Simulation summary

When the reaction Ru(acac)2(CO)2* → Ru(CH3C(O)CHC(CH2)O)(acac)(CO)2* + H* on Ru(0001) precovered with 1.9 acac per nm² (1.59 nm² cell, acac: acetylacetonate) is calculated with rev-vdW-DF2 (remark: this method missed its lab check on clean surfaces' barriers; any barrier to entering the layer is left out), the E_a,app (from the gas-phase reactant) is -1.99 eV.
When the elementary step AlClI2* → AlI2* + Cl* at the Al/Rh-terminated (110) surface of RhAl is calculated with RPBE//rev-vdW-DF2 (remark: the saddle has no imaginary mode on a rigid slab), the E_a,app (from the gas-phase reactant) is -1.21 eV.
When SiHCl3* dissociation to SiCl3* + H* at the (111) surface of molybdenum is calculated with RPBE//rev-vdW-DF2 (remark: it probably has a faster way to split; the saddle is mainly another motion than the bond's breaking; further bonds break past the saddle), the E_a,app (from the gas-phase reactant) is 0.23 eV.
When the formation of iPr-amd* and SiI3* from SiI3N(C(CH3)(NCH(CH3)2))(CH(CH3)2)* on the CoSi2(111) surface terminated by Si atoms (iPr-amd: N,N'-diisopropylacetamidinate) is calculated with optB88-vdW//rev-vdW-DF2 (remark: the same calculation in rev-vdW-DF2 missed its lab check), the E_a,app (from the gas-phase reactant) is 1.41 eV.